DFT results

Nb on Zr's site next to interstitial F in monoclinic ZrO2 (P21/c) (charge -2, spin 1, about C1 symmetry, nucleus: Zr with 7 O at 2.08 to 2.25 Å, 3.51 Å from the atom with the most spin) was studied in r2SCAN on HSE06 geometries (remark: hardly checked against measurements for such a metal; the isotropic part lacks core polarization; in a test radical the isotropic part was over 25% off the all-electron value), where its axial ⁹¹Zr hyperfine coupling b (A∥ = a + 2b) equals -0.27 MHz.